Calculations on TiCu2Sn (No. 139) with DFT (PBEsol) (remark: without LO-TO splitting) yield an ω_max(Γ) of 247 cm⁻¹.
With r2SCAN+SOC, we obtain for SrCa3Mg6Ga2 (R3m) an electronic DOS in a window of about ±0.4 eV centered on the Fermi energy of 0.580 states/eV per atom.
Calculations on Ba2SrCa (No. 99) with AM05 (remark: doubtful) yield a bare c-axis plasma frequency ωp,c of 2.122 eV.
Calculations on LiHfRhGe (No. 216) with WC yield a lowest ω_opt(Γ) (< 0 if imaginary) of 169.1 cm⁻¹.
Calculations on Hg3CdSeTe3 (No. 25) with optB88-vdW (remark: without LO-TO splitting) yield an ω_max(Γ) of 163 cm⁻¹.
With HSE06 hybrid DFT, we obtain for Ba2TlTaO6 (Fm-3m) (+1.6% uniaxial strain along [001]) (remark: without LO-TO splitting) an ω_max(Γ) of 818 cm⁻¹.
Calculations on InGa2Al2As5 (I-4m2) with GFN1-xTB (tight binding) yield an elastic stiffness constant C44 of 28.56 GPa, a polycrystalline Poisson's ratio ν (Hill average) of 0.331, a Vickers hardness HV from an empirical formula of 3.514 GPa, a polycrystalline longitudinal sound velocity of 4.362 km/s, a transverse sound velocity vt of the polycrystalline aggregate of 2.191 km/s and a θD from the mean sound velocity of 255.8 K.
With WC, we obtain for AgIr7 (No. 123) ((110) plane strained biaxially by -1.5%, remaining dimensions unchanged) an electronic DOS in a window of about ±0.2 eV centered on the Fermi energy of 0.837 states/eV per atom.
In the lab, YCuO2 (phase not stated) shows an optical gap of 3.5 eV. With DFT (PBEsol), we obtain for 2H-YCuO2 (P63/mmc) a calculated VBM–CBM gap of 2.68 eV.
With r2SCAN meta-GGA, we obtain for Pb2SnSTe2 (No. 8) (remark: doubtful: the cells may differ in a second way, such as a distortion that only some of them made, so their differences needn't come from the stated change) a maximum phonon frequency at Γ (simulation cell) of 185.8 cm⁻¹.
Calculations on TiPtSi (No. 189) with r2SCAN meta-GGA yield a ΔEf of -1.03 eV per atom.
Calculations on BaSrMgB2S6 (No. 8) (biaxial ε∥ = +2%, (100) plane) with DFT (PBEsol) yield a volume per atom of 21.7 Å³/atom.
With PET-MAD-S 1.6 (machine-learned potential), we obtain for ZnHg4Se2Te3 (I-4m2) (on the lattice of CdHg4Se2Te3) (remark: without LO-TO splitting) an ω_max(Γ) of 172 cm⁻¹.
Calculations on ZnN6 (No. 14) (biaxial ε∥ = -1%, (001) plane) with HSE06+D3(BJ) yield a calculated lowest direct bandgap of 5.334 eV.
Calculations on Mg2NH (No. 166) with DFT (PBEsol) yield a ΔEf of -0.59 eV per atom.
With HSE06 hybrid DFT, we obtain for Ag2HgPbS2Te2 (No. 42) a volume per atom of 29.9 Å³/atom.